{"compound": "Ag3SbS2Te2", "space_group": "No. 5", "method": "HSE06", "volume [Å³/atom]": 28.6}
{"compound": "Y3Zn2", "space_group": "No. 65", "method": "PET-OMAD-S (machine-learned potential)", "VRH shear modulus G [GPa]": 20.66, "E_Hill [GPa]": 54.26, "Poisson's ratio (Voigt–Reuss–Hill average)": 0.314, "longitudinal sound speed in the polycrystalline material [km/s]": 3.748, "isotropic aggregate V_S [km/s]": 1.953, "θ_D from elastic constants [K]": 224.4}
{"compound": "Sc2Te2O6ClF", "space_group": "No. 6", "method": "r2SCAN", "static relative permittivity": 9.5}
{"compound": "RbLi2As", "space_group": "No. 160", "method": "LC-ωPBE", "calculated E_g^dir [eV]": 4.839}